formula, symmetry, system, theory, remark, result
monoclinic HfO2, P21/c, "C on O's site next to In on Hf's site, charge 0, spin 1/2, on the O site with 3 Hf at a mean 2.08 Å, about C1 symmetry, nucleus: O with 1 C at 1.45 Å and 2 Hf at 2.13 to 2.15 Å, 1.45 Å from the atom with the most spin", hybrid DFT (HSE06), -, ¹⁷O A_iso -7.43 MHz; electron–nuclear dipolar coupling constant T for ¹⁷O (A∥ = A_iso + 2T) -11.7 MHz; ¹⁷O quadrupole coupling constant -8.10 MHz; EFG asymmetry parameter η 0.81; N↑ − N↓ in the atom's Voronoi cell 0.069 electrons; local s-channel spin population (PAW-sphere projection) 0.001 electrons
alpha-Al2O3, -, "Hg_Al, charge +1, spin 1, about C3 symmetry, nucleus: O with 4 Al at 1.86 to 1.98 Å, 4.74 Å from the atom with the most spin, mean of 3 alike", r2SCAN on HSE06 geometries, in a test radical the isotropic part was over 25% off the all-electron value, ¹⁷O A_iso -3.08 MHz; electron–nuclear dipolar coupling constant T for ¹⁷O (A∥ = A_iso + 2T) -2.58 MHz
m-ZrO2, -, "Ga_Zr, charge 0, spin 1/2, about C1 symmetry, nucleus: O with 3 Zr at 2.03 to 2.18 Å, 2.93 Å from the atom with the most spin", r2SCAN on HSE06 geometries, "a lower, rearranged state exists; in a test radical the isotropic part was over 25% off the all-electron value", ¹⁷O A_iso -5.80 MHz; electron–nuclear dipolar coupling constant T for ¹⁷O (A∥ = A_iso + 2T) -5.87 MHz